We ran r²SCAN on HfZr2B6 (space group P6/mmm) and found that its formation energy per atom is -1.06 eV/atom.
We ran GGA-PBE on Ni2SeS (space group P-6m2) and found that its formation energy per atom is -0.24 eV/atom.
We ran r²SCAN on Ta2CrRh (space group Fm-3m) and found that its magnetization M is 0.00 μ_B/atom.
When Pt2CdZn3 (space group Cmmm) is calculated with r²SCAN, the magnetization M is 0.00 μ_B/atom.